First-principles data

We ran r²SCAN+rVV10 on the reaction Sn-O + NH3 → Sn-NH2 + H-O of one molecule with one Sn-O bond in amorphous-phase ZnSnO3 (a single Sn–O bond of 1.96 Å picked for a low-lying TS, where the attacked Sn has 5 O neighbours and the leaving O has 1 Sn and 2 Zn, inclined at 110° and 112° to the bond, in the reacted structure) (remark: a learned potential made the glass; other bonds change too; the attacked bond doesn't fully break) and found that its distance from the attacked Sn to the leaving O is 2.09 Å, its distance from the attacked Sn to the molecule's N is 2.02 Å, its distance from the molecule's N to the transferred H is 3.62 Å and its distance from the leaving O to the transferred H is 0.99 Å.